First-principles data

| crystal | space group | functional | volume [Å³/atom] |
|---|---|---|---|
| RbAgHfSeS2 | P21/m | r2SCAN+rVV10 | 24.5 |